Computed values

Q: What does r²SCAN give for SrRuSi2 (strontium ruthenium silicide) (P21/m)?
A: The λ⟨ω²⟩ (r2SCAN, with any SOC correction) is 231 meV² and the r2SCAN logarithmically averaged phonon energy ħω_log, with the spin-orbit coupling correction if any is 21.0 meV.

Q: What does r²SCAN give for Ti3Rh2In3 (P-62m)?
A: The λ⟨ω²⟩ (r2SCAN, with any SOC correction) is 115 meV² and the ωln is 18.2 meV.

Task: estimate the r²SCAN result for La5As4Br (I4/m).
Answer: λ⟨ω²⟩ (r2SCAN, with any SOC correction) 56 meV² and r2SCAN logarithmically averaged phonon energy ħω_log, with the spin-orbit coupling correction if any 14.6 meV

Q: What does r²SCAN give for Cs3Ag7 intermetallic (Cmmm)?
A: The λ⟨ω²⟩ (r2SCAN, with any SOC correction) is 20 meV² and the ωln is 6.3 meV.

Q: What does r²SCAN give for TiNbAlC (titanium niobium aluminum carbide) (P-3m1)?
A: The λ⟨ω²⟩ (r2SCAN, with any SOC correction) is 322 meV² and the r2SCAN logarithmically averaged phonon energy ħω_log, with the spin-orbit coupling correction if any is 29.9 meV.

Q: What does r²SCAN give for LaRu2Al2B (lanthanum ruthenium aluminum boride) (P4/mmm)?
A: The λ⟨ω²⟩ (r2SCAN, with any SOC correction) is 181 meV², the r2SCAN logarithmically averaged phonon energy ħω_log, with the spin-orbit coupling correction if any is 21.0 meV and the thermodynamic critical field Hc at 0 K is 0 mT.

Q: What does r²SCAN give for TbCoGa5 intermetallic (P4/mmm)?
A: The λ⟨ω²⟩ (r2SCAN, with any SOC correction) is 89 meV² and the r2SCAN logarithmically averaged phonon energy ħω_log, with the spin-orbit coupling correction if any is 15.0 meV.

Task: estimate the Eliashberg theory (on r²SCAN's linear response, with PBEsol's spin-orbit correction) result for Hf2MoAl3 intermetallic (R-3m).
Answer: λ⟨ω²⟩ (r2SCAN, with any SOC correction) 169 meV² and r2SCAN logarithmically averaged phonon energy ħω_log, with the spin-orbit coupling correction if any 16.3 meV

Q: What does r²SCAN give for Na2Mg5In3 intermetallic (I4/mmm)?
A: The λ⟨ω²⟩ (r2SCAN, with any SOC correction) is 67 meV² and the r2SCAN logarithmically averaged phonon energy ħω_log, with the spin-orbit coupling correction if any is 9.9 meV.

Q: What does r²SCAN give for CaZr2Pd9 intermetallic (P4/mmm)?
A: The λ⟨ω²⟩ (r2SCAN, with any SOC correction) is 39 meV² and the r2SCAN logarithmically averaged phonon energy ħω_log, with the spin-orbit coupling correction if any is 16.4 meV.

Task: estimate the r²SCAN result for Ti3AlC2 (P63/mmc).
Answer: λ⟨ω²⟩ (r2SCAN, with any SOC correction) 424 meV², r2SCAN logarithmically averaged phonon energy ħω_log, with the spin-orbit coupling correction if any 37.2 meV and thermodynamic critical field Hc at 0 K 0 mT

Task: estimate the r²SCAN result for Ca3Ag3SiP2 (P-62m).
Answer: λ⟨ω²⟩ (r2SCAN, with any SOC correction) 86 meV² and ωln 13.6 meV

Task: estimate the Eliashberg theory (on r²SCAN's linear response, with PBEsol's spin-orbit correction) result for LaAg2Sb2 (Cmcm).
Answer: λ⟨ω²⟩ (r2SCAN, with any SOC correction) 53 meV² and r2SCAN logarithmically averaged phonon energy ħω_log, with the spin-orbit coupling correction if any 7.4 meV

Task: estimate the r²SCAN result for Zr2Si (zirconium silicide) (I4/mcm).
Answer: λ⟨ω²⟩ (r2SCAN, with any SOC correction) 133 meV² and r2SCAN logarithmically averaged phonon energy ħω_log, with the spin-orbit coupling correction if any 21.5 meV

Q: What does r²SCAN give for YRh3Si2 (Imma)?
A: The λ⟨ω²⟩ (r2SCAN, with any SOC correction) is 85 meV² and the r2SCAN logarithmically averaged phonon energy ħω_log, with the spin-orbit coupling correction if any is 14.7 meV.

Q: What does r²SCAN give for In4As3Se (I-42m)?
A: The λ⟨ω²⟩ (r2SCAN, with any SOC correction) is 64 meV² and the r2SCAN logarithmically averaged phonon energy ħω_log, with the spin-orbit coupling correction if any is 8.4 meV.

Task: estimate the r²SCAN result for HoPd5As (holmium palladium arsenide) (P4/mmm).
Answer: λ⟨ω²⟩ (r2SCAN, with any SOC correction) 52 meV² and ωln 13.0 meV

Task: estimate the r²SCAN result for Zr3InC2 MAX phase.
Answer: λ⟨ω²⟩ (r2SCAN, with any SOC correction) 287 meV² and ωln 22.3 meV

Q: What does r²SCAN give for Sr2Pd7ZnP3 (I-4m2)?
A: The λ⟨ω²⟩ (r2SCAN, with any SOC correction) is 124 meV² and the ωln is 13.2 meV.

Task: estimate the Eliashberg theory (on r²SCAN's linear response, with PBEsol's spin-orbit correction) result for La2SnAs (lanthanum tin arsenide) (Cmcm).
Answer: λ⟨ω²⟩ (r2SCAN, with any SOC correction) 63 meV² and r2SCAN logarithmically averaged phonon energy ħω_log, with the spin-orbit coupling correction if any 9.6 meV

Q: What does r²SCAN give for D011 NiAl3?
A: The λ⟨ω²⟩ (r2SCAN, with any SOC correction) is 255 meV² and the ωln is 23.8 meV.

Q: What does Eliashberg theory (on r²SCAN's linear response, with PBEsol's spin-orbit correction) give for GeSbTe3 (R3m)?
A: The λ⟨ω²⟩ (r2SCAN, with any SOC correction) is 53 meV² and the r2SCAN logarithmically averaged phonon energy ħω_log, with the spin-orbit coupling correction if any is 7.0 meV.

Task: estimate the Eliashberg theory (on r²SCAN's linear response, with PBEsol's spin-orbit correction) result for HfMoP (hafnium molybdenum phosphide) (P4/nmm).
Answer: λ⟨ω²⟩ (r2SCAN, with any SOC correction) 150 meV² and r2SCAN logarithmically averaged phonon energy ħω_log, with the spin-orbit coupling correction if any 15.6 meV

Q: What does r²SCAN give for D019 Ti3Al?
A: The λ⟨ω²⟩ (r2SCAN, with any SOC correction) is 144 meV², the r2SCAN logarithmically averaged phonon energy ħω_log, with the spin-orbit coupling correction if any is 22.8 meV and the clean-limit depairing current density is 0.00 MA/cm².